Simulation summary

We ran PBE on LiScS₂ (space group P6̄m2) and found that its orientationally averaged effective hole mass (harmonic average) is 0.734 m_0.